Simulation summary

reaction Zn(C2H5)(dmap)* → Zn(dmap)* + C2H5* on Cu(111), dmap: 1-dimethylamino-2-propoxide; RPBE//rev-vdW-DF2 (remark: the reactant is unbound in this method, so this means little); activation barrier from the adsorbed reactant: 0.59 eV
SiO2 (amorphous, 4.1 surface F per nm²), surface F atom (bonded to Si, and to Hf of the adsorbate; 0.5 Å below the adsorbate-free surface's top heavy atom) beside intact adsorbed HfCl4, coverage 0.69 per nm²; r2SCAN on r2SCAN+rVV10 geometries (remark: one small patch, and a learned potential made the glass; the surface is metastable, as it has a lower form); Bader charge of F (ground state): -0.85 e; Bader charge of F (with the core hole, counting its charge): -0.03 e
amorphous InGaZnO4 with 6.9 OH per nm², reaction O-H* + O-SiH(NMe2)2* → (O)2SiH(NMe2)* + HNMe2 (later ligand exchange; following O-H* + SiH(NMe2)3 → O-SiH(NMe2)2* + HNMe2; the grafted Si is bonded to one O of the surface), 1.16 nm² cell; rev-vdW-DF2//r2SCAN+rVV10 (remark: not checked against measurements; may be largely strain; one patch of a glass that a learned potential made); reaction energy (to the separated products): 1.11 eV; reaction energy (to the adsorbed products, before desorption): 0.55 eV; desorption energy of the gaseous product: 0.57 eV
P63mc phase of ZnO incorporating 1.2×10²¹ In atoms per cm³ in place of 2.78% of its Zn atoms, periodic array of neutral dopants, at the undoped r2SCAN lattice, no spin-orbit coupling; TASK on r2SCAN geometries (remark: not checked against measurements); shift of the valence band edge on doping (aligned at the host's cores): -0.015 eV; spectral weight kept by the valence band edge: 94 %; share of the valence band edge on In: 0.1 %; shift of the conduction band edge on doping (aligned at the host's cores): -0.204 eV; spectral weight kept by the conduction band edge: 97 %; share of the conduction band edge on In: 6.3 %
inward diffusion of B at the Ru/Si-terminated CsCl-type RuSi(110) surface, 1.4 B atoms/nm², from its most stable site up to 2.15 Å deep to that 2.15 to 4.3 Å deep; RPBE on rescaled rev-vdW-DF2 geometries (remark: not checked against measurements; a host atom moved far off its site); overall barrier (without zero-point energy): 2.77 eV
bixbyite In2O3 (Ia-3), vacancy-mediated calcium diffusion on the indium sublattice, path: the lowest for long-range travel, charge -4; PBEsol (remark: the pair may not be bound; not checked against measurements); migration barrier: 2.02 eV
Ti solute at the (10-11)[1-210] symmetrical tilt grain boundary in hcp Ru, substituting on the most compressed Ru site, one solute atom per 0.66 nm²; r2SCAN (remark: this method missed its lab check); segregation energy from a substitutional site in bulk Ru (negative if bound): -0.04 eV
rutile TiO2 with 1 Ti replaced by Mg and 1 oxygen vacancy in a supercell of 8 formula units, lowest arrangement found, (110) film clamped to the lattice of RuO2, space group P1, the ideal rutile cell's axes a ≤ b; PBEsol (remark: not checked against measurements; for one orientation of the dopants; undoped rutile TiO2 comes out much too soft; includes local shifts around the defects); mean polar displacement of Ti along a: 0.008 Å; mean polar displacement of Ti along b: 0.005 Å; mean polar displacement of Ti along c: 0.137 Å
Si(111), with one OH on each top Si atom, O atom (in ClMoO2; bonded to Mo; accepting an H bond from O; one of 2 alike) of the adsorbed product of the step O-H* + MoO2Cl2 → O-MoO2Cl* + HCl, coverage 0.87 per nm²; PBEsol ΔSCF on r2SCAN+rVV10 geometries (remark: its lab check passed, but had no case like this; an idealized termination; the product may have lower forms; less sure, as electrons probably drifted into a level that the hole pulls down); core-level O 1s binding energy (from the vacuum level of the adsorbate-free surface, calibrated to one measured line): 535.47 eV
anatase TiO2 (I41/amd), N on O's site next to Y on Ti's site, charge +1, C1 symmetry; r2SCAN; bond length N-O (at the defect): 1.349 Å; net spin moment: 1 μB
gas-phase dissociation GaMe3(NH3)⁺ → GaMe2(NH3) + CH3⁺; ωB97M-V//ωB97X-D3(BJ) (remark: not checked against measurements); dissociation energy at 0 K: 5.28 eV
SiO2/GaN(1-100) stack, Ga atom (bonded to 1 H at 1.52 Å and 3 N at 1.97 to 1.99 Å; 0.7 Å into the GaN from the interface) in a stack; PBEsol ΔSCF on HSE06 geometries (remark: atoms' shifts narrowly missed their lab check; one small model of the interface); core-level Ga 2p binding-energy shift (relative to the mean line inside the GaN): -0.35 eV; initial-state part of the Ga 2p shift (relative to the mean line inside the GaN): -0.43 eV; final-state (screening) part of the Ga 2p shift (relative to the mean line inside the GaN): 0.08 eV